Computed values

Compound	Space group	Functional	Result
ZnMn4N3	P63/mmc	r²SCAN	Bader partial charge averaged over Zn sites -0.31 e; Bader partial charge averaged over Mn sites 1.24 e; Bader partial charge averaged over N sites -1.55 e
Li6Mn5Fe(BO3)6	Pm	r²SCAN+U	Bader partial charge averaged over Li sites 0.90 e; Bader partial charge averaged over Mn sites 1.53 e; Bader partial charge averaged over Fe sites 1.47 e; Bader partial charge averaged over B sites 2.40 e; Bader partial charge averaged over O sites -1.61 e
C16H13ClFN3O2S	P-1	r²SCAN+rVV10	Bader partial charge averaged over F sites -0.69 e
Zr4CuSnC2	P-6m2	r²SCAN	Bader partial charge averaged over Zr sites 1.63 e; Bader partial charge averaged over Cu sites -1.20 e; Bader partial charge averaged over Sn sites -0.99 e; Bader partial charge averaged over C sites -2.17 e